Within r2SCAN+rVV10, RbTl2ZnCl5 (space group I4/mcm) is found to have a volume of 27.7 Å³ per atom.
Within r2SCAN+rVV10, C14H8N2 (space group P21/c) is found to have an electrons per atom (filled shells, C 2p) of 2.8, a band centre from the valence band top (filled shells, C 2p) of -4.73 eV, an electrons per atom (filled shells, H 1s) of 0.7, a band centre from the valence band top (filled shells, H 1s) of -5.74 eV, an electrons per atom (filled shells, N 2p) of 3.5 and a band centre from the valence band top (filled shells, N 2p) of -3.16 eV.
Within r²SCAN, ThRhAl (space group P-62m) is found to have an interband ε2 (0.5 eV) of 88, an interband ε2 (0.75 eV) of 53, an interband ε2 (1 eV) of 37, an interband ε2 (1.25 eV) of 30, an interband ε2 (1.5 eV) of 30 and an interband ε2 (2 eV) of 18.
Within r²SCAN, Na3CeNp2N6 (space group C2/m) is found to have a states at the Fermi level of 0.086 per eV per atom.
Within r²SCAN, Y2Co3Si (space group P63/mmc) is found to have an electrons per atom (filled shells, Y 4d) of 2.3, a band centre from the Fermi level (filled shells, Y 4d) of -2.54 eV, an electrons per atom (filled shells, Co 3d) of 7.8, a band centre from the Fermi level (filled shells, Co 3d) of -2.48 eV, an electrons per atom (filled shells, Si 3p) of 3.3 and a band centre from the Fermi level (filled shells, Si 3p) of -3.25 eV.
Within r²SCAN, RhSnSb (space group P21/c) is found to have a field gradient Vzz (Rh) of 7.58 ×10²¹ V/m², a field gradient's asymmetry (Rh) of 0.75, a field gradient Vzz (Sn) of -21.4 ×10²¹ V/m², a field gradient's asymmetry (Sn) of 0.25, a field gradient Vzz (Sb) of 17.5 ×10²¹ V/m² and a field gradient's asymmetry (Sb) of 0.84.
Within r²SCAN, BaYBS4 (space group P21/m) (remark: elastically unstable) is found to have a density of 3.90 g/cm³.
Within r2SCAN+rVV10, Li2SrGeTe4 (space group I-42m) is found to have a volume of 30.1 Å³ per atom.